First-principles data

[HSE06] Sr₄YSc₇O₁₆ [#6] (remark: doubtful: the cell isn't fully relaxed): hole mass (harmonic mean over directions) = 1.922 m_e, energy of mixing from SrY2O4 and SrSc2O4 in the Pnma structure = 11.35 meV/atom
[PBEsol] KLiMgSe₂ [#119]: hole mass (harmonic mean over directions) = 0.901 m_e, shear modulus (Hill average) = 11.41 GPa, Young's modulus (Hill average) = 29.56 GPa, elastic constant C11 = 59.14 GPa, elastic constant C12 = 8.33 GPa
[LDA] NaGeAs [#160] (remark: doubtful: the gap is so narrow that the bands may be inverted): hole mass (harmonic mean over directions) = 0.317 m_e
[r2SCAN] Al₂InGaNSb₃ [#38] (remark: doubtful: the gap is so narrow that the bands may be inverted): hole mass (harmonic mean over directions) = 0.459 m_e